{"formula": "gaseous Mo((CH3)3CNH)Cl3", "xc": "r2SCAN-D4//ωB97X-D3(BJ)", "remark": "the singlet is spin-contaminated, so the true gap may be twice this", "ΔE(triplet → singlet) [kJ/mol]": 35.5}